Simulation summary

According to MACE-MPA-0 (machine-learned potential), orthorhombic barium orthostannate (Fddd, no. 70) has a lowest zone-center optical phonon frequency (negative if imaginary) of 49.49 cm⁻¹.
According to r²SCAN+D3(BJ)-ATM, monoclinic dibarium trisilicate (P2<sub>1</sub>, no. 4) (-1.5% biaxial strain in the (001) plane) has a lowest zone-center optical phonon frequency (negative if imaginary) of 57.62 cm⁻¹.
At the hybrid DFT (HSE06) level, HfCu2Zn (P4/mmm) (on the lattice of TiCu2Zn) shows a lowest zone-center optical phonon frequency (negative if imaginary) of 120.1 cm⁻¹.
According to PET-OMat-S (machine-learned potential), Pd2CuGa (P4/mmm) (-1.6% biaxial strain in the (001) plane) has a lowest zone-center optical phonon frequency (negative if imaginary) of 111.3 cm⁻¹.
At the hybrid DFT (HSE06) level, monoclinic Ti<sub>2</sub>CoAl<sub>5</sub> (C2/m, no. 12) shows a lowest zone-center optical phonon frequency (negative if imaginary) of -109.7 cm⁻¹.
According to MACE-MPA-0 (machine-learned potential), hexagonal Na<sub>2</sub>NiCuAs<sub>2</sub> (P-6m2, no. 187) has a lowest zone-center optical phonon frequency (negative if imaginary) of 40.45 cm⁻¹.
At the Stillinger-Weber (force field) level, monoclinic Cd<sub>3</sub>Hg<sub>2</sub>Se<sub>2</sub>Te<sub>3</sub> (Cm, no. 8) shows a lowest zone-center optical phonon frequency (negative if imaginary) of 27.20 cm⁻¹.
At the MACE-MPA-0 (machine-learned potential) level, rhombohedral EuNi<sub>4</sub>Sb<sub>2</sub> (R-3m, no. 166) shows a lowest zone-center optical phonon frequency (negative if imaginary) of 51.86 cm⁻¹.
According to rVV10, C50H60N4S2 (P-1) (at 2 GPa) (remark: doubtful: the cell isn't fully relaxed) has a lowest zone-center optical phonon frequency (negative if imaginary) of 35.04 cm⁻¹.
According to r²SCAN+D3(BJ), C13H16Ru (P-1) (at 8 GPa) has a lowest zone-center optical phonon frequency (negative if imaginary) of 73.11 cm⁻¹.
At the rVV10 level, hexagonal xenon (P6<sub>3</sub>/mmc, no. 194) (at 3 GPa) shows a lowest zone-center optical phonon frequency (negative if imaginary) of 40.70 cm⁻¹.
According to PET-OMat-S (machine-learned potential), monoclinic AgCu<sub>2</sub>Ga<sub>5</sub> (Cm, no. 8) has a lowest zone-center optical phonon frequency (negative if imaginary) of 22.18 cm⁻¹.
At the SevenNet-l3i5 (machine-learned potential) level, tetragonal TaAg<sub>5</sub> (P4/mmm, no. 123) shows a lowest zone-center optical phonon frequency (negative if imaginary) of 43.56 cm⁻¹.
At the DFT (r2SCAN) level, rhombohedral cesium iodate (R3m, no. 160) (-1.6% biaxial strain in the (0001) plane) shows a lowest zone-center optical phonon frequency (negative if imaginary) of 80.64 cm⁻¹.
At the DFT (PBEsol) level, tetragonal NbW<sub>4</sub>Co<sub>5</sub> (P4/mmm, no. 123) shows a lowest zone-center optical phonon frequency (negative if imaginary) of 49.10 cm⁻¹.
According to DFT (PBEsol), Sc3PtCu2 (P4/mmm) has a lowest zone-center optical phonon frequency (negative if imaginary) of 82.85 cm⁻¹.